## germanium (100)-(2×1) with a single iodine on each dimer atom, etch step (*Ge)2(*GeI)GeI + Br(g) → (*Ge)2GeIBr + *GeI• (Br• breaking the Ge-Ge dimer bond), 1.28 nm² slab cell
r2SCAN+rVV10 results
remark: this method missed its lab check on barriers; its electronic state is in doubt; semilocal DFT tends to lower or remove radicals' barriers; the etchant has already bound at the start; the saddle may be that of another motion
activation barrier (from an intermediate): 0.25 eV

## α-cristobalite SiO2(101) with 4.9 single silanols per nm², reaction O-Sb(NMe2)2* + H2O + H2O → O-Sb(NMe2)(OH)* + HNMe2 + H2O (co-reactant's ligand exchange; following O-H* + Sb(NMe2)3 → O-Sb(NMe2)2* + HNMe2; the grafted Sb is bonded to one O of the surface), 1.63 nm² cell
RPBE//r2SCAN+rVV10 results
remark: r2SCAN+rVV10 missed its lab check on barriers
activation barrier (from the adsorbed state): 0.67 eV
transition-state energy (relative to the separated reactants): 0.07 eV
reverse barrier (from the adsorbed products): 0.41 eV
overall barrier (largest rise from any state to a later one, desorption included): 0.67 eV